crystal & system & theory & remark & result \\
\hline
glassy InGaZnO4 & O vacancy (charge +1; the missing O was bonded to 3 In and 1 Zn; nearest metals Zn at 1.8 Å, In at 2.0 Å, In at 2.3 Å, In at 2.5 Å and Ga at 3.6 Å) & LAK on r2SCAN geometries & not checked against measurements; a learned potential made the glass; this form is never the stable one in HSE06 & standard deviation of the full EPR spectrum due to In, Ga and H hyperfine splittings 100.5 mT; residual In, Ga and H hyperfine-induced ESR width without the dominant nucleus (SD of the full spectrum about its centre) 25.4 mT; fractional spin participation ratio in a supercell of approximately 170 atoms 0.069 \\
a-InGaO (In:Ga = 1:1) & O vacancy (charge +1; the missing O was bonded to 1 In and 2 Ga; nearest metals Ga at 1.7 Å, Ga at 2.0 Å, In at 2.3 Å, In at 3.5 Å and In at 3.5 Å) & LAK on r2SCAN geometries & not checked against measurements; a learned potential made the glass; this form is never the stable one in HSE06 & standard deviation of the full EPR spectrum due to In, Ga and H hyperfine splittings 68.1 mT; residual In, Ga and H hyperfine-induced ESR width without the dominant nucleus (SD of the full spectrum about its centre) 34.1 mT; fractional spin participation ratio in a supercell of approximately 180 atoms 0.044 \\
amorphous In-Ga-Zn oxide (In:Ga:Zn = 2:1:3) & O vacancy (charge +1; the missing O was bonded to 2 In and 1 Zn; nearest metals In at 2.1 Å, In at 2.3 Å, Zn at 2.3 Å, In at 3.0 Å and In at 3.2 Å) & r²SCAN & not checked against measurements; a learned potential made the glass; this form is never the stable one in HSE06 & standard deviation of the full EPR spectrum due to In, Ga and H hyperfine splittings 341.5 mT; residual In, Ga and H hyperfine-induced ESR width without the dominant nucleus (SD of the full spectrum about its centre) 20.4 mT; fractional spin participation ratio in a supercell of approximately 160 atoms 0.051 \\
a-In–Ga–Zn–O with cation ratio In:Ga:Zn = 2:1:2 & O vacancy (charge +1; the missing O was bonded to 1 In, 1 Ga and 1 Zn; nearest metals Ga at 1.7 Å, Zn at 2.0 Å, In at 2.1 Å, In at 3.3 Å and Zn at 3.4 Å) & HSE06 on r2SCAN geometries & not checked against measurements; a learned potential made the glass; the structure isn't a minimum in HSE06; this form is never the stable one in HSE06 & standard deviation of the full EPR spectrum due to In, Ga and H hyperfine splittings 51.7 mT; residual In, Ga and H hyperfine-induced ESR width without the dominant nucleus (SD of the full spectrum about its centre) 23.1 mT; fractional spin participation ratio in a supercell of approximately 160 atoms 0.059 \\
a-In–Ga–Zn–O with cation ratio In:Ga:Zn = 10:1:1 & O vacancy holding one H (charge 0; as H on metal; the missing O was bonded to 3 In; nearest metals In at 2.1 Å, In at 2.1 Å, In at 3.1 Å, In at 3.7 Å and Ga at 3.7 Å) & LAK on r2SCAN geometries & not checked against measurements; a learned potential made the glass; it may ionize in a larger cell; this form is never the stable one in HSE06 & standard deviation of the full EPR spectrum due to In, Ga and H hyperfine splittings 549.5 mT; residual In, Ga and H hyperfine-induced ESR width without the dominant nucleus (SD of the full spectrum about its centre) 48.0 mT; fractional spin participation ratio in a supercell of approximately 180 atoms 0.039 \\
amorphous Ga2O3 & interstitial H (charge 0; with a neutral H atom or a hole on O) & LAK on r2SCAN geometries & not checked against measurements; a learned potential made the glass; such forms are almost never the stable ones; some sites aren't minima in HSE06; some sites ionize in HSE06 & square root of the second central moment of the full In, Ga and H EPR hyperfine pattern (mean over 7 sites) 20.7 mT; standard deviation σ of the entire electron paramagnetic resonance spectrum due to indium, gallium and hydrogen hyperfine splittings, smallest of 7 sites 16.5 mT; rms width of the whole ESR spectrum from In, Ga and H hyperfine splittings (largest of 7 sites) 24.6 mT; 1σ spread over 7 sites in the rms width of the full EPR spectrum due to In, Ga and H hyperfine splittings 3.5 mT \\